Crystal, Symmetry, Theory, Result, expt.
LuScN2, R-3m, r²SCAN, density 8.35 g/cm³; energy above competing phases 22 meV/atom; cohesive energy 6.59 eV/atom, -
Li2PdF6, C2/m, r2SCAN+rVV10, density 3.92 g/cm³; cohesive energy 3.71 eV/atom, "Li2PdF6 (Na2SnF6 type, P42/mnm): density = 4.02 g/cm³ (X-ray)"
SrNiC2N2, C2/m, "the learned potential PET-OMATPES, at its own relaxed structure and not DFT's", "volume in a learned potential, at its own relaxed structure 18.42 Å³ per atom; formation energy in a learned potential, at its own relaxed structures -0.279 eV per atom; energy above rivals in a learned potential, at its own relaxed structures 367 meV per atom", -
CoFe2Ti, F-43m, GGA-PBE, computed band gap 0.00 eV, -